First-principles data

Q: What does BLYP give for PbSi4O9 in C2 (remark: doubtful: it includes the strain energy of another functional's geometry)?
A: The formation energy per atom is -2.5 eV per atom.

Q: What does r²SCAN-L give for CaInSn in P63/mmc (at 1.5 GPa)?
A: The density of electronic states g(E) within roughly 0.2 eV on either side of the Fermi level is 0.330 states/eV per atom.